Simulation summary

Formula; System; Theory; Remark; Shortest interfacial O-Ta bond, adsorbate O to substrate Ta [angstrom]
adsorption of O3 on Ta-terminated θ-TaN(0001) (bare); coverage 1.12 per nm², reacted: split into 3 × O (on Ta), 2 O-O bonds opened; rev-vdW-DF2; the surface is metastable, as it has a lower form; 2.01